Calculated properties

| Formula | Case | Method | Remark | Result |
|---|---|---|---|---|
| HCOO on Cp-precovered Ir(211) (1.6 Cp/nm²) | 1.82 nm² cell | r2SCAN+rVV10//rev-vdW-DF2 | the same calculation in rev-vdW-DF2 missed its lab check on clean surfaces | reaction energy to form it from the gases H2O, CH4 and H2 0.48 eV |
| Al(CH3CH(CH2)CH3)_ads → Al_ads + CH3CH(CH2)CH3_ads on Ni2Al3(10-11) (Al termination) | - | RPBE//rev-vdW-DF2 | - | activation barrier relative to the adsorbed reactant 1.02 eV |
| MnP-type NiSi with Ti substituted on Si sites at the (101) twin boundary | one solute atom per 1.01 nm² | RPBE | not checked against measurements; the fracture surfaces are metastable | ΔW_sep per solute atom (Rice-Wang), as-cleaved solute site, negative for embrittlement 0.35 eV |
| H diffusion within the Σ5 symmetric tilt grain boundary with (210) boundary plane and [001] tilt axis in fcc Al | - | RPBE | the same calculation in r2SCAN missed its lab check | H interstitial migration barrier along [001] 0.23 eV; H interstitial migration barrier along [1-20] 0.23 eV |